Simulation summary

WCoNi₂Si₅ (space group P3m1), (112̄0) surface, 5.6-Å-thick slab
functional: r2SCAN
density of states within about 0.2 eV of the Fermi level: 0.534 states/eV per atom

Ta₄CN (space group C2/m), (0 1 0) surface, 9.3-Å-thick slab
functional: r2SCAN+D3(BJ)
density of states within about 0.2 eV of the Fermi level: 0.548 states/eV per atom